Calculated properties

β-molybdenum diboride (space group No. 166), Sn_Mo center, site fraction 1/8 by DFT (r2SCAN) -> a 3.013 Å, c lattice constant 21.42 Å, average of the 10 shortest interatomic distances from the doping site 2.488 Å, per-atom volume change ΔV/V_0 2.624 %
Co₃Ni₂Pd(112̄0) slab (space group No. 156), 5.1 Å thin film by DFT-PBEsol -> work function 4.55 eV
CuNb₃ (space group No. 129), neutral Va_Nb center (next to 1 Cu and 13 Nb), 32-atom supercell, Cu-rich conditions by DFT-PBEsol -> defect formation enthalpy ΔH_f 3.07 eV
AuBr₃K (space group No. 12) by DFT (r2SCAN) -> conduction-band effective mass 0.34 m₀
copper cobalt tin selenide (space group No. 121), Zn_Cu center, site fraction 1/8 by r2SCAN+rVV10 -> substitution energy E_sub -0.46 eV
AlN₂Ti (space group No. 166) by DFT-PBEsol -> density of electronic states g(E) within roughly 0.2 eV on either side of the Fermi level 0.323 states/eV per atom, average electron speed at the Fermi level 5.083 10⁵ m/s
FeRuScTa (space group No. 216) by PET-OMat-S (machine-learned potential) (remark: without LO-TO splitting) -> highest optical phonon frequency at Γ 274 cm⁻¹
N₃NbZr₃(001) slab (space group No. 63), 11.5 Å thin film by SG4 -> work function 2.89 eV
LaAg8Zn4 (space group C2/m) by HISS -> density of electronic states g(E) within roughly 0.4 eV on either side of the Fermi level 0.337 states/eV per atom
M'-yttrium tantalate (space group No. 13), Pb_Ta center, site fraction 1/4 by DFT (LDA) -> total spin magnetic moment of the cell 0.999 μB, maximum site-projected spin moment 0.177 μB
Y6CoCu5 (space group C2/m), Li substituting for Cu (site 2 of 3), 1 in 10 by r2SCAN+rVV10 -> substitution energy E_sub 0.62 eV
In₂Mg₄N (space group No. 141), neutral Va_N center, calculated in a cell of 28 atoms by WC -> density of electronic states g(E) within roughly 0.4 eV on either side of the Fermi level 0.258 states/eV per atom
cesium arsenide (space group No. 185), neutral Va_As center, 24-atom supercell, Cs-rich conditions by DFT (r2SCAN) -> defect formation enthalpy ΔH_f 1.02 eV
Au₄MgYZn₂, slab model of the (112̄0) surface, ca. 9 Å thick, outermost gold exchanged for silver by hybrid DFT (HSE06) -> computed band gap 0.00 eV
Al₈NiZr₂ (space group No. 123), neutral Va_Zr center, 33-atom simulation cell, with respect to the elemental phases by PET-MAD-S 1.6 (machine-learned potential) -> defect formation enthalpy ΔH_f 2.18 eV
N₂S₂SiV₂ (space group No. 187) by DFT-PBEsol -> computed band gap 0.00 eV
Al₃Ge₂Mg₃Pd (space group No. 189), As_Ge center, doped with 25% arsenic by HISS -> density of electronic states g(E) within roughly 0.4 eV on either side of the Fermi level 0.121 states/eV per atom
Cu₂GaPtSc₄ (space group No. 166), Y_Sc center (14-fold site), site fraction 1/16 by r2SCAN+SOC (remark: doubtful: it includes the strain energy of another functional's geometry) -> substitution energy E_sub 0.25 eV
Al₃Co₃Cu (space group No. 160), Hg_Al center (next to 6 Al and 6 Co), doped with 8.33% mercury by DFT (r2SCAN) (remark: doubtful: the result may have an error that comes from the set-up or the analysis) -> total spin magnetic moment of the cell 17.25 μB
TiMo7 (space group P4/mmm), Nb substituting for Mo (site 2 of 4), 1 in 28 by r2SCAN+SOC -> density of electronic states g(E) within roughly 0.4 eV on either side of the Fermi level 0.540 states/eV per atom
SrBiAsS6 (space group P312) by PET-OMAD-S (machine-learned potential) -> compression modulus 44 GPa
S₈TiZr₃ (space group No. 166), freestanding sheet, 1L by DFT (LDA) -> E_vac − E_VBM 6.41 eV
Bi₂NiO₈Pt (space group No. 10) by DFT-PBEsol -> density of electronic states g(E) within roughly 0.4 eV on either side of the Fermi level 0.372 states/eV per atom, spin polarization near the Fermi level -9.85 %, maximum site-projected spin moment 0.791 μB
Co3Ag4Cu5 (space group P3m1) by DFT (r2SCAN) -> density of electronic states g(E) within roughly 0.4 eV on either side of the Fermi level 0.465 states/eV per atom, spin polarization near the Fermi level -43.75 %, maximum site-projected spin moment 2.061 μB